First-principles data

Task: estimate the HSE06 hybrid DFT result for the titanium tin oxide Ti3SnO8 (P2/m).
Answer: theoretical electronic band gap 3.44 eV

Task: estimate the r2SCAN meta-GGA result for the neptunium copper germanide NpCuGe (P63/mmc).
Answer: theoretical electronic band gap 0.00 eV

Q: What does DD-RSH-CAM with spin-orbit coupling give for Ge2N3H (Cmc21)?
A: The theoretical electronic band gap is 5.51 eV.

Q: What does HSE06 hybrid DFT give for BaZn2(AsO4)2 (P21/c)?
A: The theoretical electronic band gap is 4.92 eV.

Q: What does r²SCANh give for the barium silver copper oxide Ba16AgCu15O24 (Cm)?
A: The theoretical electronic band gap is 3.07 eV.

Task: estimate the HSE06 hybrid DFT result for Mg2AuBS4 (I-42m).
Answer: theoretical electronic band gap 2.37 eV

Task: estimate the HSE06 hybrid DFT result for the sodium yttrium oxide Na5YO4 (Immm).
Answer: theoretical electronic band gap 3.58 eV

Task: estimate the r²SCAN+rVV10 result for Ca2OSe (P4/nmm).
Answer: theoretical electronic band gap 2.85 eV

Q: What does HSEsol give for the barium manganese tin telluride Ba15MnSn8Te24 (P1)?
A: The theoretical electronic band gap is 2.04 eV.

Measurements on La2Sn2O7 (Fd-3m) find an optical gap of 3.93 eV (cubic, hydrothermal powder, 13 nm crystallites, from absorption edge, UV-vis diffuse reflectance).
Q: What does HSE06 hybrid DFT give for pyrochlore La2Sn2O7?
A: The theoretical electronic band gap is 4.39 eV.

Task: estimate the HSE06 hybrid DFT result for InAsO4 (Cmcm).
Answer: theoretical electronic band gap 3.52 eV

Q: What does G0W0 with spin-orbit coupling give for CaGeSe2 (Pm)?
A: The theoretical electronic band gap is 1.16 eV.

Q: What does HSE06 hybrid DFT give for ordered Bi2Te2.5S0.5 (C2/m)?
A: The theoretical electronic band gap is 0.71 eV.

Task: estimate the DD-r²SCANH with spin-orbit coupling result for the lanthanum molybdenum oxide LaMoO5 (P21/c).
Answer: theoretical electronic band gap 5.05 eV

Q: What does HSE06 hybrid DFT give for Fe7Si4O16 (P21/c)?
A: The theoretical electronic band gap is 0.85 eV.

Q: What does r²SCAN+rVV10 give for BiSbTe (P3m1)?
A: The theoretical electronic band gap is 0.00 eV.

Task: estimate the r²SCANh result for Be16OSe8S7 (I-42m).
Answer: theoretical electronic band gap 3.43 eV

Q: What does r2SCAN meta-GGA give for the cadmium indium tin oxide CdIn2SnO6 (R3)?
A: The theoretical electronic band gap is 1.58 eV.

Q: What does r²SCANh give for Bi17Sc6O33(BO3) (P1)?
A: The theoretical electronic band gap is 3.47 eV.

Q: What does r2SCAN meta-GGA give for Ca3SbN (Pm-3m)?
A: The theoretical electronic band gap is 0.74 eV.

Q: What does r²SCAN+rVV10 give for intermetallic TmNb2Al4 (I4/mmm) (remark: 4f levels left out)?
A: The theoretical electronic band gap is 0.00 eV.

Q: What does HSE06 hybrid DFT give for ordered LiMg0.5Zn0.5N (P-4m2)?
A: The theoretical electronic band gap is 2.78 eV.

Task: estimate the r²SCAN+D4 result for the tantalum niobium sulfide Ta2NbS6 (P-31m).
Answer: theoretical electronic band gap 0.00 eV

Q: What does HSE06 hybrid DFT give for Te2SeO7 (Pmn21)?
A: The theoretical electronic band gap is 4.53 eV.

Task: estimate the DD-RSH-CAM with spin-orbit coupling result for La2(CN2)3 (C2/m).
Answer: theoretical electronic band gap 4.75 eV

In the lab, Al2O3 (R-3c) shows a band gap of 8.8 eV (α (sapphire)).
Task: estimate the HSE06 hybrid DFT result for corundum (Al2O3).
Answer: theoretical electronic band gap 8.16 eV

Q: What does r²SCANh give for Sc18Mo2O30(SO6) (P-3)?
A: The theoretical electronic band gap is 3.31 eV.

Q: What does G0W0 with spin-orbit coupling give for the barium niobium oxide Ba4Nb2O9 (P63/m)?
A: The theoretical electronic band gap is 5.65 eV.

Q: What does r²SCANh give for Zn12Mo11SeO48 (C2)?
A: The theoretical electronic band gap is 3.33 eV.

Q: What does HSE06 hybrid DFT give for the lead ruthenium telluride Pb15RuTe24 (P1)?
A: The theoretical electronic band gap is 0.77 eV.

Task: estimate the r2SCAN meta-GGA result for the tantalum molybdenum carbide Ta4MoC4 (I4/m).
Answer: theoretical electronic band gap 0.00 eV

Task: estimate the HSE06 hybrid DFT result for K3Ta(O2)4 (I-42m).
Answer: theoretical electronic band gap 5.47 eV